formula & symmetry & theory & result \\
\hline
Ba2Ni3F10 & C2/m & r2SCAN+U & u$_{rms}$(Ba) along a at 298 K 0.091 angstrom; square root of the b-axis mean-square displacement of Ba at 298 K 0.096 angstrom; u$_{rms}$ of Ba along c at 298 K 0.092 angstrom; u$_{rms}$(Ni) along a at 298 K 0.077 angstrom; square root of the b-axis mean-square displacement of Ni at 298 K 0.076 angstrom; u$_{rms}$ of Ni along c at 298 K 0.083 angstrom \\
OsSbS & P21/c & r2SCAN & u$_{rms}$(S) along a at 298 K 0.058 angstrom; square root of the b-axis mean-square displacement of S at 298 K 0.058 angstrom; u$_{rms}$ of S along c at 298 K 0.058 angstrom \\
orthorhombic PdZn$_{2}$O$_{4}$ & Imma, No. 74 & r2SCAN & u$_{rms}$(Zn) along a at 298 K 0.085 angstrom; square root of the b-axis mean-square displacement of Zn at 298 K 0.075 angstrom; u$_{rms}$ of Zn along c at 298 K 0.082 angstrom; u$_{rms}$(Pd) along a at 298 K 0.060 angstrom; square root of the b-axis mean-square displacement of Pd at 298 K 0.052 angstrom; u$_{rms}$ of Pd along c at 298 K 0.057 angstrom \\
triclinic InVO$_{5}$P & P-1, No. 2 & r2SCAN+U & u$_{rms}$(In) along a at 298 K 0.072 angstrom; square root of the b-axis mean-square displacement of In at 298 K 0.067 angstrom; u$_{rms}$ of In along c at 298 K 0.087 angstrom; u$_{rms}$(V) along a at 298 K 0.062 angstrom; square root of the b-axis mean-square displacement of V at 298 K 0.061 angstrom; u$_{rms}$ of V along c at 298 K 0.066 angstrom \\
EuI2 & P21/c & r2SCAN+rVV10 & u$_{rms}$(Eu) along a at 298 K 0.146 angstrom; square root of the b-axis mean-square displacement of Eu at 298 K 0.125 angstrom; u$_{rms}$ of Eu along c at 298 K 0.141 angstrom; u$_{rms}$(I) along a at 298 K 0.154 angstrom; square root of the b-axis mean-square displacement of I at 298 K 0.144 angstrom; u$_{rms}$ of I along c at 298 K 0.151 angstrom \\
tetragonal aluminum monoxycarbide (Al$_{2}$CO) & I-42d, No. 122 & r2SCAN & u$_{rms}$ of Al along c at 298 K 0.063 angstrom; root-mean-square displacement of aluminum perpendicular to the c axis at 298 K 0.065 angstrom; u$_{rms}$ of C along c at 298 K 0.063 angstrom; root-mean-square displacement of carbon perpendicular to the c axis at 298 K 0.067 angstrom; u$_{rms}$ of O along c at 298 K 0.069 angstrom; root-mean-square displacement of oxygen perpendicular to the c axis at 298 K 0.066 angstrom \\
monoclinic strontium fluoroberyllate (SrBeF$_{4}$) & P2$_{1}$/c, No. 14 & r2SCAN & u$_{rms}$(F) along a at 298 K 0.123 angstrom; square root of the b-axis mean-square displacement of F at 298 K 0.122 angstrom; u$_{rms}$ of F along c at 298 K 0.122 angstrom \\
monoclinic Al$_{9}$Rh$_{2}$ & P2$_{1}$/c, No. 14 & r2SCAN & u$_{rms}$(Rh) along a at 298 K 0.060 angstrom; square root of the b-axis mean-square displacement of Rh at 298 K 0.059 angstrom; u$_{rms}$ of Rh along c at 298 K 0.061 angstrom; u$_{rms}$(Al) along a at 298 K 0.095 angstrom; square root of the b-axis mean-square displacement of Al at 298 K 0.090 angstrom; u$_{rms}$ of Al along c at 298 K 0.096 angstrom \\
tetragonal Ru$_{2}$CuO$_{6}$ & P4$_{2}$/mnm, No. 136 & r2SCAN & u$_{rms}$ of Cu along c at 298 K 0.057 angstrom; root-mean-square displacement of copper perpendicular to the c axis at 298 K 0.067 angstrom; u$_{rms}$ of Ru along c at 298 K 0.050 angstrom; root-mean-square displacement of ruthenium perpendicular to the c axis at 298 K 0.056 angstrom; u$_{rms}$ of O along c at 298 K 0.071 angstrom; root-mean-square displacement of oxygen perpendicular to the c axis at 298 K 0.080 angstrom \\
monoclinic MgCa$_{2}$N$_{2}$ & P2$_{1}$/c, No. 14 & r2SCAN & u$_{rms}$(Ca) along a at 298 K 0.089 angstrom; square root of the b-axis mean-square displacement of Ca at 298 K 0.083 angstrom; u$_{rms}$ of Ca along c at 298 K 0.088 angstrom; u$_{rms}$(Mg) along a at 298 K 0.085 angstrom; square root of the b-axis mean-square displacement of Mg at 298 K 0.084 angstrom; u$_{rms}$ of Mg along c at 298 K 0.082 angstrom \\
orthorhombic Co$_{2}$VScSb$_{2}$ & Pmn2$_{1}$, No. 31 & r2SCAN & u$_{rms}$(Co) along a at 298 K 0.066 angstrom; square root of the b-axis mean-square displacement of Co at 298 K 0.067 angstrom; u$_{rms}$ of Co along c at 298 K 0.065 angstrom; u$_{rms}$(Sb) along a at 298 K 0.064 angstrom; square root of the b-axis mean-square displacement of Sb at 298 K 0.065 angstrom; u$_{rms}$ of Sb along c at 298 K 0.063 angstrom \\
tetragonal AlGaCoO$_{4}$ & P4$_{1}$22, No. 91 & r2SCAN+U & u$_{rms}$ of O along c at 298 K 0.065 angstrom; root-mean-square displacement of oxygen perpendicular to the c axis at 298 K 0.065 angstrom \\
monoclinic RuCo$_{2}$Ba$_{3}$O$_{9}$ & Cm, No. 8 & r2SCAN+U & u$_{rms}$(Ba) along a at 298 K 0.078 angstrom; square root of the b-axis mean-square displacement of Ba at 298 K 0.078 angstrom; u$_{rms}$ of Ba along c at 298 K 0.095 angstrom; u$_{rms}$(Co) along a at 298 K 0.062 angstrom; square root of the b-axis mean-square displacement of Co at 298 K 0.062 angstrom; u$_{rms}$ of Co along c at 298 K 0.059 angstrom \\
HT-clinoenstatite magnesium metasilicate & - & r2SCAN & u$_{rms}$(O) along a at 298 K 0.079 angstrom; square root of the b-axis mean-square displacement of O at 298 K 0.085 angstrom; u$_{rms}$ of O along c at 298 K 0.076 angstrom \\
Ca4BiPO & I4mm & r2SCAN & u$_{rms}$ of Ca along c at 298 K 0.108 angstrom; root-mean-square displacement of calcium perpendicular to the c axis at 298 K 0.113 angstrom; u$_{rms}$ of Bi along c at 298 K 0.081 angstrom; root-mean-square displacement of bismuth perpendicular to the c axis at 298 K 0.094 angstrom; u$_{rms}$ of P along c at 298 K 0.087 angstrom; root-mean-square displacement of phosphorus perpendicular to the c axis at 298 K 0.103 angstrom \\
V$_{2}$GeC MAX phase & - & r2SCAN & u$_{rms}$ of V along c at 298 K 0.060 angstrom; root-mean-square displacement of vanadium perpendicular to the c axis at 298 K 0.057 angstrom; u$_{rms}$ of Ge along c at 298 K 0.056 angstrom; root-mean-square displacement of germanium perpendicular to the c axis at 298 K 0.076 angstrom; u$_{rms}$ of C along c at 298 K 0.067 angstrom; root-mean-square displacement of carbon perpendicular to the c axis at 298 K 0.061 angstrom \\
orthorhombic AgYBaTe$_{2}$Se & Cmcm, No. 63 & r2SCAN+rVV10 & u$_{rms}$(Y) along a at 298 K 0.092 angstrom; square root of the b-axis mean-square displacement of Y at 298 K 0.101 angstrom; u$_{rms}$ of Y along c at 298 K 0.099 angstrom; u$_{rms}$(Te) along a at 298 K 0.100 angstrom; square root of the b-axis mean-square displacement of Te at 298 K 0.098 angstrom; u$_{rms}$ of Te along c at 298 K 0.100 angstrom \\
orthorhombic MnBaF$_{5}$ & P2$_{1}$2$_{1}$2$_{1}$, No. 19 & r2SCAN+U & u$_{rms}$(Ba) along a at 298 K 0.114 angstrom; square root of the b-axis mean-square displacement of Ba at 298 K 0.104 angstrom; u$_{rms}$ of Ba along c at 298 K 0.097 angstrom; u$_{rms}$(Mn) along a at 298 K 0.102 angstrom; square root of the b-axis mean-square displacement of Mn at 298 K 0.093 angstrom; u$_{rms}$ of Mn along c at 298 K 0.086 angstrom \\
monoclinic thulium pentaphosphide (TmP$_{5}$) & P2$_{1}$/m, No. 11 & r2SCAN & u$_{rms}$(Tm) along a at 298 K 0.085 angstrom; square root of the b-axis mean-square displacement of Tm at 298 K 0.075 angstrom; u$_{rms}$ of Tm along c at 298 K 0.074 angstrom; u$_{rms}$(P) along a at 298 K 0.083 angstrom; square root of the b-axis mean-square displacement of P at 298 K 0.079 angstrom; u$_{rms}$ of P along c at 298 K 0.080 angstrom \\
rhombohedral DyCsS$_{2}$ & R-3m, No. 166 & r2SCAN+rVV10 & u$_{rms}$ of Cs along c at 298 K 0.112 angstrom; root-mean-square displacement of cesium perpendicular to the c axis at 298 K 0.129 angstrom; u$_{rms}$ of Dy along c at 298 K 0.091 angstrom; root-mean-square displacement of dysprosium perpendicular to the c axis at 298 K 0.083 angstrom; u$_{rms}$ of S along c at 298 K 0.092 angstrom; root-mean-square displacement of sulfur perpendicular to the c axis at 298 K 0.092 angstrom \\
orthorhombic InCoSr$_{2}$O$_{5}$ & Cmc2$_{1}$, No. 36 & r2SCAN+U & u$_{rms}$(Sr) along a at 298 K 0.074 angstrom; square root of the b-axis mean-square displacement of Sr at 298 K 0.079 angstrom; u$_{rms}$ of Sr along c at 298 K 0.099 angstrom; u$_{rms}$(Co) along a at 298 K 0.091 angstrom; square root of the b-axis mean-square displacement of Co at 298 K 0.095 angstrom; u$_{rms}$ of Co along c at 298 K 0.094 angstrom \\
hexagonal Fe$_{3}$Zr$_{2}$Si & P6$_{3}$/mmc, No. 194 & r2SCAN & u$_{rms}$ of Zr along c at 298 K 0.064 angstrom; root-mean-square displacement of zirconium perpendicular to the c axis at 298 K 0.064 angstrom; u$_{rms}$ of Fe along c at 298 K 0.061 angstrom; root-mean-square displacement of iron perpendicular to the c axis at 298 K 0.061 angstrom; u$_{rms}$ of Si along c at 298 K 0.065 angstrom; root-mean-square displacement of silicon perpendicular to the c axis at 298 K 0.068 angstrom \\
Ga$_{2}$La$_{4}$O$_{9}$ cuspidine & - & r2SCAN & u$_{rms}$(La) along a at 298 K 0.071 angstrom; square root of the b-axis mean-square displacement of La at 298 K 0.072 angstrom; u$_{rms}$ of La along c at 298 K 0.078 angstrom; u$_{rms}$(Ga) along a at 298 K 0.074 angstrom; square root of the b-axis mean-square displacement of Ga at 298 K 0.070 angstrom; u$_{rms}$ of Ga along c at 298 K 0.071 angstrom \\
HgBeTe2 & Pna21 & r2SCAN+rVV10 & u$_{rms}$(Te) along a at 298 K 0.110 angstrom; square root of the b-axis mean-square displacement of Te at 298 K 0.107 angstrom; u$_{rms}$ of Te along c at 298 K 0.104 angstrom \\
tetragonal CdRb$_{2}$Cl$_{2}$F$_{2}$ & I4/mmm, No. 139 & r2SCAN+rVV10 & u$_{rms}$ of Rb along c at 298 K 0.142 angstrom; root-mean-square displacement of rubidium perpendicular to the c axis at 298 K 0.130 angstrom; u$_{rms}$ of Cd along c at 298 K 0.116 angstrom; root-mean-square displacement of cadmium perpendicular to the c axis at 298 K 0.095 angstrom; u$_{rms}$ of Cl along c at 298 K 0.119 angstrom; root-mean-square displacement of chlorine perpendicular to the c axis at 298 K 0.143 angstrom \\
K2SiAs2 & Ibam & r2SCAN+rVV10 & u$_{rms}$(As) along a at 298 K 0.137 angstrom; square root of the b-axis mean-square displacement of As at 298 K 0.129 angstrom; u$_{rms}$ of As along c at 298 K 0.112 angstrom \\
monoclinic strontium hydroxide bromide (Sr(OH)Br) & C2/m, No. 12 & r2SCAN & u$_{rms}$(Sr) along a at 298 K 0.146 angstrom; square root of the b-axis mean-square displacement of Sr at 298 K 0.116 angstrom; u$_{rms}$ of Sr along c at 298 K 0.124 angstrom; u$_{rms}$(O) along a at 298 K 0.132 angstrom; square root of the b-axis mean-square displacement of O at 298 K 0.124 angstrom; u$_{rms}$ of O along c at 298 K 0.143 angstrom \\
orthorhombic nickel hydrogencyanamide (NiC$_{2}$N$_{4}$H$_{2}$) & Pnnm, No. 58 & r2SCAN & u$_{rms}$(N) along a at 298 K 0.116 angstrom; square root of the b-axis mean-square displacement of N at 298 K 0.093 angstrom; u$_{rms}$ of N along c at 298 K 0.128 angstrom; u$_{rms}$(H) along a at 298 K 0.157 angstrom; square root of the b-axis mean-square displacement of H at 298 K 0.126 angstrom; u$_{rms}$ of H along c at 298 K 0.205 angstrom \\
tetragonal Zn$_{4}$CsP$_{3}$ & P4/mmm, No. 123 & r2SCAN & u$_{rms}$ of Cs along c at 298 K 0.143 angstrom; root-mean-square displacement of cesium perpendicular to the c axis at 298 K 0.138 angstrom; u$_{rms}$ of Zn along c at 298 K 0.132 angstrom; root-mean-square displacement of zinc perpendicular to the c axis at 298 K 0.112 angstrom; u$_{rms}$ of P along c at 298 K 0.099 angstrom; root-mean-square displacement of phosphorus perpendicular to the c axis at 298 K 0.099 angstrom \\
K2HgCl4·H2O & Pbam & r2SCAN & u$_{rms}$(Cl) along a at 298 K 0.166 angstrom; square root of the b-axis mean-square displacement of Cl at 298 K 0.152 angstrom; u$_{rms}$ of Cl along c at 298 K 0.179 angstrom \\
LiBO2 & I-42d & r2SCAN & u$_{rms}$ of Li along c at 298 K 0.120 angstrom; root-mean-square displacement of lithium perpendicular to the c axis at 298 K 0.087 angstrom; u$_{rms}$ of B along c at 298 K 0.060 angstrom; root-mean-square displacement of boron perpendicular to the c axis at 298 K 0.059 angstrom; u$_{rms}$ of O along c at 298 K 0.068 angstrom; root-mean-square displacement of oxygen perpendicular to the c axis at 298 K 0.061 angstrom \\
monoclinic strontium peroxide (SrO$_{2}$) & C2/c, No. 15 & r2SCAN & u$_{rms}$(Sr) along a at 298 K 0.085 angstrom; square root of the b-axis mean-square displacement of Sr at 298 K 0.088 angstrom; u$_{rms}$ of Sr along c at 298 K 0.085 angstrom; u$_{rms}$(O) along a at 298 K 0.105 angstrom; square root of the b-axis mean-square displacement of O at 298 K 0.108 angstrom; u$_{rms}$ of O along c at 298 K 0.092 angstrom \\